DFT results

With DFT (r2SCAN), we obtain for orthorhombic Bi2Mn2O13Pb4 [Imm2] a magnetic moment per atom of 0.3 μ_B/atom.
Calculations on orthorhombic CGe3Si4 [Amm2] (ε_[010] = -0.5%, uniaxial) with DFT (LDA) yield a density of states within about 0.2 eV of the Fermi energy of 0.103 states/eV per atom.
Calculations on orthorhombic P2RuW [Pmn21] with DFT (PBEsol) yield an atomic volume of 14 Å3/atom.
Calculations on monoclinic AlCuMo2S8 [P2] with DFT (PBEsol) yield an atomic volume of 17 Å3/atom.
Calculations on tetragonal Al3GaIn2P6 [P-4m2] with DFT (PBE) (remark: doubtful) yield an effective mass of electrons of 0.32 m0.
Calculations on tetragonal H2LiN [I-4] with PBE+D3(BJ) yield a lattice parameter along the a axis of 4.853 Å, a lattice parameter c of 10.11 Å, a calculated density of 1.282 g/cm³, a nearest-neighbor distance averaged over all atoms of 1.284 Å and a shortest distance between lithium and a neighbouring atom of 2.022 Å. When it is measured, a = 5.016, c = 10.22 Å (tetragonal) and the density is 1.18 g/cm³ (298 K).
Calculations on cubic HfSiV [F-43m] with PET-OMat-S (machine-learned potential) yield a formation energy of 0.4 eV/atom.
Calculations on trigonal AlGaInN3 [P3m1] with DFT (PBEsol) yield an elastic stiffness c13 of 91.63 GPa, an elastic stiffness c33 of 485.8 GPa, an elastic stiffness c44 of 119.7 GPa, a Poisson's ratio from the Hill-averaged bulk and shear moduli of 0.248, a polycrystalline P-wave velocity of 7.546 km/s and a speed of sound (shear waves, polycrystal) of 4.366 km/s.
With PET-MAD-S 1.6 (machine-learned potential), we obtain for a sheet of SnPtSe4 (+1% biaxial strain in its plane) a lowest optical phonon frequency at Γ (imaginary shown as negative) of 77.45 cm-1.
Calculations on orthorhombic CN4Ti4V [Immm] with DFT (r2SCAN) yield a maximum first-shell bond length around nitrogen of 2.149 Å.
With HSE06@PBE, we obtain for B3 AlSb a theoretical minimum direct band gap of 1.964 eV. In experiments on it, the smallest direct gap is 2.3 eV (zincblende, 295 K, critical point E0, electroreflectance).
Calculations on orthorhombic Ge2HfZr [Pmmn] with WC yield a theoretical electronic band gap of 0.0 eV.
With hybrid DFT (HSE06), we obtain for tetragonal Hf2O9Pb3Sn [P4/mmm] (same cell size and shape as Pb3SnTi2O9) a theoretical electronic band gap of 3.6 eV.
With HSE06@PBE, we obtain for monoclinic Al4As6Ga3P [Cm] ((100) plane strained biaxially by -2%) a theoretical minimum direct band gap of 2.056 eV.
Calculations on an ultrathin sheet of Bi2GeTe4 (in-plane strain: +1%, biaxial) with PET-OMAD-S (machine-learned potential) yield a strain energy of 0.991 meV per atom and an average in-plane stress σ2D (+ tensile, − compressive) of 0.691 N/m.
Calculations on CsGeI2Br [Pmmm] (-2% uniaxial strain along [100]) with DFT (PBE) yield a lattice parameter along the a axis of 4.388 Å, a lattice constant b of 5.534 Å, a lattice parameter c of 8.254 Å, a calculated density of 4.467 g/cm³, a nearest-neighbor distance averaged over all atoms of 3.141 Å and a shortest center-to-vertex distance in the Br coordination polyhedron of 2.767 Å.